MS-B86bl gives Ir₆Cd₃AlGa₂ (Cmmm) (remark: doubtful: it includes the strain energy of another functional's geometry) an energy of mixing from Ir2CdAl and Ir2CdGa in the P4/mmm structure of 0.560 meV/atom.